First-principles data

compound & symmetry & case & method & remark & result \\
\hline
Ga$_2$ZnSiAs$_4$ & I$\bar{4}$2m, no. 121 & Zn$_\text{Ga}$ defect, at the allowed chemical potentials that minimize its formation energy & r2SCAN with HSE06 band edges & - & formation energy with Fermi level in mid gap -0.29 eV \\
Ag$_2$TeS$_3$ & Cmc2$_1$, no. 36 & (110) surface, 2 S termination above Ag, from the bulk band edges & r2SCAN+rVV10 & - & ionization potential 5.49 eV \\
SrAl2As2 & P63/mmc & neutral As vacancy, As-rich & r²SCAN & - & unrelaxed formation energy 4.32 eV; change of net moment 1 μB \\
YWN3 & P21/m & Mg on Y's site & HSE & - & transition level above valence band (+3/-1) 0.65 eV; transition level below conduction band (+3/-1) 1.74 eV \\
CaSe2O5 & Pbca & F on O's site, site 8c at 0.1 0.52 0.18 & HSE & further charges may be stable & transition level above valence band (+1/0) 2.31 eV; transition level below conduction band (+1/0) 2.59 eV; transition level above valence band (0/-1) 3.00 eV; transition level below conduction band (0/-1) 1.90 eV \\
hexagonal gallium(III) nitride & - & Ca$_\text{Ga}$ defect, at the allowed chemical potentials that minimize its formation energy & r2SCAN with HSE06 band edges & further charges may be stable & formation energy with Fermi level at valence band top (charge 0) 3.21 eV; formation energy with Fermi level at valence band top (charge -1) 3.95 eV \\
baddeleyite-type hafnia & - & Li$_\text{i}$-Sc$_\text{Hf}$ associate & HSE & some electrons of Sc_Hf–Li_i(-1) may be the host's own & binding energy (positive if they attract) (Sc_Hf(-1) + Li_i(0) → Sc_Hf–Li_i(-1)) 0.32 eV \\
Ba(N3)2 & P21/m & (011) surface, ending in 4 N over N, from the bulk band edges & r²SCAN & - & electron affinity 2.05 eV \\
GaIn$_7$P$_8$ & F$\bar{4}$3m, no. 216 & Sn$_\text{In}$ defect, 4a position with (x, y, z) = (0, 0, 0) & HSE & - & transition level above valence band (+1/0) 1.41 eV; transition level below conduction band (+1/0) 0.00 eV \\
GaLa$_2$N$_3$ & C2/c, no. 15 & Ga_La–La_Ga double antisite, charge: 0 & r²SCAN & ends as another defect, in which an exchanged atom lies far from the site that it was given & energy to exchange two nearby atoms 4.10 eV \\
m-zirconium dioxide & - & Sr$_\text{Zr}$-C$_\text{O}$ associate & HSE & C_O–Sr_Zr(+4) is lower with its parts further apart; the host may rearrange around C_O–Sr_Zr(+4); C_O–Sr_Zr(+4) may not be converged & binding energy (positive if they attract) (Fermi level at mid-gap) 2.50 eV \\
InBiSe & Pnma, no. 62 & neutral V$_\text{Bi}$ defect, at the Bi-rich extreme & r2SCAN+rVV10 & - & unrelaxed formation energy 2.27 eV; change of net moment 1 μB \\
PbTe$_{1-x}$S$_x$ (x = 0.886) & Fm$\bar{3}$m, no. 225 & random substitutional alloy & r2SCAN+rVV10 & - & mixing energy 17.1 meV/atom; interaction parameter 0.337 eV per shared site; density 7.66 g/cm³; volume above Vegard's law 0.2 % \\
AgZn2AlSe4 & I-42m & N on Se's site, in the growth that favours it most & r2SCAN with HSE06 band edges & further charges may be stable & formation energy with Fermi level in mid gap 2.66 eV \\
MgSb$_2$O$_6$ (magnesium antimonate) & P4$_2$/mnm, no. 136 & (101) surface, half a layer of O termination above half a layer of Mg, half a layer of O and O, from the bulk band edges & r²SCAN & - & ionization potential 7.66 eV \\
zinc-blende ZnSe & F$\bar{4}$3m, no. 216 & H$_\text{i}$-Cl$_\text{Se}$ associate & HSE & - & binding energy (positive if they attract) (Cl_Se(+1) + H_i(-1) → Cl_Se–H_i(0)) 1.05 eV \\
Ta$_x$Nb$_{1-x}$ON (x = 0.25) & P2$_1$/c, no. 14 & random substitutional alloy & r²SCAN & - & energy of formation -2.04 eV per atom \\
Al$_7$Ga$_4$La$_3$ & C2/m, no. 12 & neutral V$_\text{Ga}$ defect, 4i site at (0.13, 0, 0.86), Ga-rich conditions & r²SCAN & ends as Al on Ga's site beside a vacancy of Al & defect formation energy 0.90 eV \\
ScY$_3$O$_6$ & Ia$\bar{3}$, no. 206 & Pm$_\text{Y}$ defect, at the allowed chemical potentials that minimize its formation energy & r2SCAN with HSE06 band edges & - & formation energy with Fermi level in mid gap 0.36 eV \\
AgMgGd & P$\bar{6}$2m, no. 189 & neutral V$_\text{Mg}$ defect, at the Mg-rich extreme & r²SCAN & ends as Ag on Mg's site beside a vacancy of Ag & defect formation energy 1.27 eV \\
delafossite CuYO$_2$ & R$\bar{3}$m, no. 166 & Dy$_\text{Y}$ defect & HSE & further charges may be stable; 4f levels left out & transition level above valence band (0/-2) 3.54 eV; transition level below conduction band (0/-2) 0.38 eV \\
HfTe$_3$ (hafnium tritelluride) & P2$_1$/m, no. 11 & Ta in dilute solid solution & r2SCAN+rVV10 & it replaces Hf & heat of solution at saturation 0.07 eV; change of volume -5.1 Å³ per solute atom \\
HgMgO$_2$ & R$\bar{3}$m, no. 166 & (01$\bar{1}$2) surface, O termination above MgHg, from the bulk band edges & r²SCAN & - & electron affinity 3.68 eV \\
B2 CdGd & - & (111) surface, half a layer of Cd termination above Gd & r²SCAN & - & surface energy 1.09 J/m² \\
Be$_{13}$Np & Fm$\bar{3}$c, no. 226 & (100) surface, 2 Be termination above 2 Be and 5 Be & r²SCAN & - & work function 4.98 eV \\
breyite (CaSiO3) & P-1 & interstitial O & DD-RSH-CAM & - & transition level above valence band (+2/+1) 1.90 eV; transition level below conduction band (+2/+1) 6.97 eV; transition level above valence band (+1/0) 2.72 eV; transition level below conduction band (+1/0) 6.15 eV; transition level above valence band (0/-1) 4.54 eV; transition level below conduction band (0/-1) 4.33 eV \\
Al$_3$Ni$_2$La & Cmcm, no. 63 & (110) surface, Al termination above La & r²SCAN & - & outer atoms move out from slab middle (Al) -0.09 Å \\
Th2Pd2In & P4/mbm & - & r²SCAN & - & energy of formation -0.84 eV per atom \\
BaSi7P10 & P1 & Ba migration by the vacancy mechanism, charge: 2, path: the easiest & r2SCAN on a learned potential's paths & - & migration barrier 4.78 eV \\
Zn$_3$HgSe$_4$ & Pmn2$_1$, no. 31 & H$_\text{i}$ defect, at the allowed chemical potentials that minimize its formation energy & r2SCAN+rVV10 with HSE06 band edges & - & formation energy with Fermi level at valence band top (charge +1) 0.72 eV; formation energy with Fermi level at valence band top (charge -1) 3.63 eV \\
CuGaSiSe4 & I-4 & (110) surface, ending in CuGaSe2 over SiSe2, from the bulk band edges & r²SCAN & - & electron affinity 4.22 eV \\
Ti$_4$SrO$_8$ & P$\bar{1}$, no. 2 & (001) surface, half a layer of Sr termination above 3 O & r2SCAN+U & The ionisation energy lies outside the usual range, so it may be wrong & empty surface states below conduction bottom 0.17 eV; tensile surface stress averaged over directions -0.4 N/m \\